Computed values

Formula & Space group & Case & Method & Remark & Result \\
\hline
Al$_8$Mo$_2$Ti & Cm & tungsten-for-molybdenum substitution (W$_{\mathrm{Mo}}$) (next to 12 Al), substitution level 1/10 & vdW-DF3-opt2 & - & density of states within about 0.4 eV of the Fermi level 0.452 states/eV per atom \\
RhSi2 & Cmce & neutral Si vacancy (4-fold site), 48-atom cell & SOGGA & - & density of states within about 0.4 eV of the Fermi level 0.356 states/eV per atom \\
L12 Co$_3$Ta & - & beryllium-for-cobalt substitution (Be$_{\mathrm{Co}}$), x_Be = 8.33% & vdW-DF-cx & - & density of states within about 0.4 eV of the Fermi level 0.961 states/eV per atom \\
AuSrP & P-6m2 & - & r²SCAN & - & density of states within about 0.4 eV of the Fermi level 0.163 states/eV per atom \\
HfTi2RuO8 & Pmmm & Zr substituting for Ti (site 2 of 2), 1 in 6 & GGA-PBEsol & not the ground state; doubtful: the cell isn't fully relaxed & density of states within about 0.4 eV of the Fermi level 0.271 states/eV per atom; spin polarisation near the Fermi level -57.38 %; net spin moment of the cell 5.905 μB; largest spin moment on one atom 1.174 μB \\
ordered Ta$_{0.5}$Nb$_{0.5}$WS$_4$ & P-6m2 & antimony-for-sulfur substitution (Sb$_{\mathrm{S}}$) (site 2 of 4), substitution level 1/24 & r²SCAN & - & density of states within about 0.4 eV of the Fermi level 0.493 states/eV per atom \\
Al$_2$ZnW & I4/mmm & germanium-for-aluminum substitution (Ge$_{\mathrm{Al}}$), substitution level 1/18 & LDA & - & density of states within about 0.4 eV of the Fermi level 0.183 states/eV per atom \\
Ta$_4$ZrC$_5$ & I4/mmm & - & SCAN+rVV10 & - & density of states within about 0.4 eV of the Fermi level 0.285 states/eV per atom \\
Mo$_3$Zr$_3$N$_4$ & R32 & - & MS-PBEl & - & density of states within about 0.4 eV of the Fermi level 0.482 states/eV per atom \\
AlPd$_6$Mn & P4/mmm & neutral palladium monovacancy (V$_{\mathrm{Pd}}$) (next to 4 Mn and 8 Pd), 32-atom simulation cell & GGA-PBEsol & - & density of states within about 0.4 eV of the Fermi level 0.799 states/eV per atom; spin polarisation near the Fermi level 8.71 %; net spin moment of the cell 16.03 μB; largest spin moment on one atom 3.824 μB \\
InSb-IV & Cmcm & Hf substituting for In (site 1 of 2), 1 in 12 & HSE & - & density of states within about 0.4 eV of the Fermi level 0.311 states/eV per atom \\
Ca2AgGa3Ge4 & C222 & Sn substituting for Ga (4-fold site), 1 in 9 & HISS & - & density of states within about 0.4 eV of the Fermi level 0.227 states/eV per atom \\
Al$_2$W$_3$Zr$_3$C$_4$ & P3m1 & - & HISS & - & density of states within about 0.4 eV of the Fermi level 0.323 states/eV per atom \\
ordered MoVS$_{2.5}$Se$_{1.5}$ & Pm & antimony-for-vanadium substitution (Sb$_{\mathrm{V}}$) (next to 1 S and 5 Se), substitution level 1/4 & r2SCAN+rVV10 & - & density of states within about 0.4 eV of the Fermi level 0.397 states/eV per atom; spin polarisation near the Fermi level -2.60 %; largest spin moment on one atom 0.968 μB \\
Sn$_5$Ge$_8$Si & Cm & antimony-for-tin substitution (Sb$_{\mathrm{Sn}}$) (site 2 of 5), substitution level 1/15 & GGA-PBEsol & - & density of states within about 0.4 eV of the Fermi level 0.163 states/eV per atom \\
WC-type molybdenum mononitride & - & antimony-for-molybdenum substitution (Sb$_{\mathrm{Mo}}$), x_Sb = 25% & GGA-PBEsol & - & density of states within about 0.4 eV of the Fermi level 0.445 states/eV per atom \\
Al$_2$ZrSc$_9$ & P4/mmm & germanium-for-aluminum substitution (Ge$_{\mathrm{Al}}$), substitution level 1/4 & LDA & - & density of states within about 0.4 eV of the Fermi level 1.362 states/eV per atom \\
BiCuAgO$_4$ & Imma & neutral bismuth antisite on the copper site (Bi$_{\mathrm{Cu}}$), 28-atom simulation cell & r²SCAN & - & density of states within about 0.4 eV of the Fermi level 0.146 states/eV per atom; spin polarisation near the Fermi level -8.61 %; net spin moment of the cell 3.187 μB; largest spin moment on one atom 0.630 μB \\
Fe3Pt5 & P2/m & - & GGA-PBEsol & - & density of states within about 0.4 eV of the Fermi level 0.872 states/eV per atom; largest spin moment on one atom 3.098 μB \\
ZnAgPd$_3$ & C2/m & - & r2SCAN+D3(BJ) & - & density of states within about 0.4 eV of the Fermi level 0.379 states/eV per atom \\
hexagonal CoMnGe & P6$_3$/mmc & aluminum-for-germanium substitution (Al$_{\mathrm{Ge}}$), substitution level 1/12 & r²SCAN & - & density of states within about 0.4 eV of the Fermi level 0.484 states/eV per atom; spin polarisation near the Fermi level -7.28 %; net spin moment of the cell 51.46 μB; largest spin moment on one atom 3.650 μB \\
trigonal BaSi2 & P-3m1 & - & LDA & - & density of states within about 0.4 eV of the Fermi level 0.326 states/eV per atom \\
Sc$_{10}$Ge$_4$N$_3$ & I4/mmm & fluorine-for-nitrogen substitution (F$_{\mathrm{N}}$) (site 1 of 2), substitution level 1/6 & GGA-PBEsol & - & density of states within about 0.4 eV of the Fermi level 0.683 states/eV per atom \\
V$_4$N$_3$ & I4/mmm & iron-for-vanadium substitution (Fe$_{\mathrm{V}}$) (5-fold site), substitution level 1/20 & r²SCAN & doubtful & density of states within about 0.4 eV of the Fermi level 0.562 states/eV per atom; spin polarisation near the Fermi level 4.68 %; net spin moment of the cell 6.276 μB; largest spin moment on one atom 3.114 μB \\
Rh2AgZn3 & P4/mmm & neutral Ag-on-Zn antisite (next to 4 Ag, 4 Rh and 6 Zn), 24-atom cell & r2SCAN+SOC & - & density of states within about 0.4 eV of the Fermi level 0.347 states/eV per atom \\
ordered TiTa$_{0.75}$Nb$_{0.25}$C$_2$ & P-1 & neutral titanium monovacancy (V$_{\mathrm{Ti}}$) (site 2 of 2), 32-atom simulation cell & r²SCAN & - & density of states within about 0.4 eV of the Fermi level 0.234 states/eV per atom \\
CaCuSn & P31m & neutral Ca vacancy, 27-atom cell & r²SCAN & - & density of states within about 0.4 eV of the Fermi level 0.452 states/eV per atom \\
ordered ScTe$_{0.5}$Se$_{0.5}$ & P-6m2 & - & r²SCAN & - & density of states within about 0.4 eV of the Fermi level 0.706 states/eV per atom \\
GaCr$_4$AuS$_8$ & F-43m & cadmium-for-gold substitution (Cd$_{\mathrm{Au}}$), substitution level 1/4 & HSE & not the ground state & density of states within about 0.4 eV of the Fermi level 0.059 states/eV per atom; net spin moment of the cell 47 μB; largest spin moment on one atom 2.896 μB \\
CV2 & P-3m1 & Zr substituting for V, 1 in 18 & r²SCAN & - & density of states within about 0.4 eV of the Fermi level 0.575 states/eV per atom \\
AlIn$_2$F$_6$ & C2/m & oxygen-for-fluorine substitution (O$_{\mathrm{F}}$) (2-fold site), x_O = 8.33% & WC & doubtful: the average over energy may be far from the value at the Fermi level itself, and can even change the other way & density of states within about 0.4 eV of the Fermi level 0.148 states/eV per atom \\
Ga$_2$V$_3$N & P4$_1$32 & - & HSE & - & density of states within about 0.4 eV of the Fermi level 0.386 states/eV per atom \\